Calculated properties

At the r²SCAN+rVV10//rev-vdW-DF2 level, HCOOH(ads) → HCOO(ads) + H(ads) on acetylacetonate-covered Mo(321) (1.8 ligands/nm²) (1.67 nm² cell, acac: acetylacetonate) (remark: the same calculation in rev-vdW-DF2 missed its lab check on clean surfaces' barriers; the layer has a lower arrangement that the search missed; the clean surface's cell may differ in width) shows a ΔΔE_TS (covered − clean, each vs. gas phase) of -0.15 eV.

According to r²SCAN+rVV10//rev-vdW-DF2, the reaction Ru(cymene)(tmm)* → Ru(cyclo[C(C(CH3)2)CHCHC(CH3)CHCH])(tmm)* + H* on Ru(0001) precovered with 1.9 tmm per nm² (1.59 nm² cell, cymene: p-cymene, tmm: trimethylenemethane) (remark: the same calculation in rev-vdW-DF2 missed its lab check on clean surfaces' barriers; the barrier may be too high, as the path starts above the reactants' lowest state; it binds differently on the clean surface) has a ΔΔE_TS (covered − clean, each vs. gas phase) of 1.63 eV.

According to optB88-vdW//rev-vdW-DF2, the reaction Ir(hfac)(CO)2* → Ir(CO)2* + hfac* on Ir(211) precovered with 2.2 Si per nm² (1.82 nm² cell, hfac: hexafluoroacetylacetonate) (remark: the same calculation in rev-vdW-DF2 missed its lab check on clean surfaces' barriers; the barrier may be too high, as the path starts above the reactants' lowest state; the saddle has no imaginary mode on a rigid slab; it binds differently on the clean surface) has a ΔΔE_TS (covered − clean, each vs. gas phase) of 1.21 eV.

At the RPBE//rev-vdW-DF2 level, CH₃OH(ads) → CH₂OH(ads) + H(ads) on acetylacetonate-covered Rh(111) (1.3 ligands/nm²) (1.57 nm² cell, acac: acetylacetonate) (remark: the clean surface's cell may differ in width) shows a ΔΔE_TS (covered − clean, each vs. gas phase) of -0.02 eV.